First-principles data

Calculations on PSb3Sn2Zn2 in #5 with r2SCAN+rVV10 yield a r2SCAN Boltzmann-transport lattice thermal conductivity κl along the best-conducting direction at room temperature of 10.95 W/(m K). With DFT-r2SCAN, we obtain for Al3As4InSeZn in #8 (temperature: 300) a r2SCAN Boltzmann-transport lattice thermal conductivity κl along the best-conducting direction at room temperature of 15.60 W/(m K), an isotopically pure average lattice thermal conductivity at room temperature (r2SCAN, BTE) of 13.10 W/(m K), a τ_4ph⁻¹/τ_tot⁻¹ for heat-carrying modes (r2SCAN-BTE, T = 300 K) of 8.1 %, a MFP below which phonons contribute 50% of κ_lat at room temperature (r²SCAN, BTE) of 246.6 nm, a κL along a at room temperature (BTE, r2SCAN) of 11.99 W/(m K) and a BTE-calculated b-direction phonon thermal conductivity κph at room temperature in r2SCAN of 15.60 W/(m K). With DFT-r2SCAN, we obtain for Ca2O8Pt3 in #166 (temperature: 300) a r2SCAN Boltzmann-transport lattice thermal conductivity κl along the best-conducting direction at room temperature of 31.94 W/(m K), an isotopically pure average lattice thermal conductivity at room temperature (r2SCAN, BTE) of 26.86 W/(m K), a τ_4ph⁻¹/τ_tot⁻¹ for heat-carrying modes (r2SCAN-BTE, T = 300 K) of 2.7 %, a MFP below which phonons contribute 50% of κ_lat at room temperature (r²SCAN, BTE) of 115.1 nm, a κL along a at room temperature (BTE, r2SCAN) of 31.94 W/(m K) and a BTE-calculated b-direction phonon thermal conductivity κph at room temperature in r2SCAN of 31.94 W/(m K). With r2SCAN+rVV10, we obtain for 2H-tungsten telluride a r2SCAN Boltzmann-transport lattice thermal conductivity κl along the best-conducting direction at room temperature of 26.19 W/(m K). Calculations on antifluorite dipotassium oxide in #225 with DFT-r2SCAN yield a r2SCAN Boltzmann-transport lattice thermal conductivity κl along the best-conducting direction at room temperature of 3.89 W/(m K). With DFT-r2SCAN, we obtain for AlBBe in #216 (temperature: 300, grain: 20) (remark: without scattering by electrons) a r2SCAN Boltzmann-transport lattice thermal conductivity κl along the best-conducting direction at room temperature of 29.19 W/(m K), an isotopically pure average lattice thermal conductivity at room temperature (r2SCAN, BTE) of 29.63 W/(m K), a κL along a at room temperature (BTE, r2SCAN) of 29.19 W/(m K), a BTE-calculated b-direction phonon thermal conductivity κph at room temperature in r2SCAN of 29.19 W/(m K) and a phonon thermal conductivity along the c axis at room temperature from r2SCAN Boltzmann transport calculations of 29.19 W/(m K). With DFT-r2SCAN, we obtain for CuNb3O8 in P21/c a r2SCAN Boltzmann-transport lattice thermal conductivity κl along the best-conducting direction at room temperature of 2.55 W/(m K). With r2SCAN+rVV10, we obtain for ZnBeS2 in P-4m2 (temperature: 300) a r2SCAN Boltzmann-transport lattice thermal conductivity κl along the best-conducting direction at room temperature of 32.88 W/(m K), an isotopically pure average lattice thermal conductivity at room temperature (r2SCAN, BTE) of 32.25 W/(m K), a τ_4ph⁻¹/τ_tot⁻¹ for heat-carrying modes (r2SCAN-BTE, T = 300 K) of 7.3 %, a MFP below which phonons contribute 50% of κ_lat at room temperature (r²SCAN, BTE) of 140.5 nm, a κL along a at room temperature (BTE, r2SCAN) of 32.88 W/(m K) and a BTE-calculated b-direction phonon thermal conductivity κph at room temperature in r2SCAN of 32.88 W/(m K).